formula	case	method	remark	longitudinal surface stress along the 6.37 Å edge of the surface cell (negative if compressive) [N/m]	transverse surface stress (90° to the 6.37 Å cell axis, tensile > 0) [N/m]	absolute value of the shear surface stress τxy with x parallel to the 6.37 Å lattice vector [N/m]
unsupported w-GaN(0001) film (P6_3mc, 4 cation layers)	2×2 cell, with 1 × (N³⁻ added on the positive face and N³⁻ taken off on the negative face) per 35 Å² cell	r²SCAN+rVV10	not checked against measurements	-0.40	-0.40	0.00